Simulation summary

GFN1-xTB (tight binding) predicts that Cl substituting for Se (next to 3 Nb) in niobium tungsten selenide NbWSe$_{4}$ in P-6m2 (1 in 16) has a density of states within about 0.4 eV of the Fermi level of 0.437 states/eV per atom.

optB88-vdW gives neutral S on the Te site in WMoS$_{3}$Te in P3m1 (24-atom cell, from the pure elements) a formation energy of -1.96 eV.